With PET-MAD-S 1.6 (machine-learned potential), we obtain for monoclinic NaY2ScS4 in C2/m, no. 12 a mean atomic volume of 20 Å³ per atom.
Calculations on AlGa3P2As2 in R3m with PET-OMat-S (machine-learned potential) yield a mean atomic volume of 22 Å³ per atom.